First-principles data

[a mean-field microkinetic model on r2SCAN+rVV10//rev-vdW-DF2 (worse than guessing on published processes)] thermal ALD of Rh on Rh(111) from Rh(CH2CHCHCH2)Cp, then HCOOH, doses: 10 Pa for 2 s then 100 Pa for 10 s, with 5 s purges (remark: this model missed its lab check; the precursor already loosens a ligand as it lands; the model has no sink for the precursor's carbon, so any that stays limits growth; the slab's lower magnetic state isn't used; no growth of Rh, with solid C favoured; that may be false, as this functional puts deposition too far uphill; not yet steady): net Rh atom uptake per ALD cycle at 300 °C = 0.00 atoms/nm²